Simulation summary

| Crystal | Symmetry | System | Functional | d_min(B–O), q = +3 [Å] | B dopant offset from the lattice site at q = +3 [Å] | d_min(B–O), q = 0 [Å] | B dopant offset from the lattice site at q = 0 [Å] | d_min(B–O), q = -1 [Å] | B dopant offset from the lattice site at q = -1 [Å] |
|---|---|---|---|---|---|---|---|---|---|
| Hf1 O4 Zr1 | Cmmm, No. 65 | substitutional boron impurity at the zirconium site (B_Zr) | DD-RSH-CAM | 1.39 | 1.16 | 1.39 | 1.23 | 1.39 | 1.23 |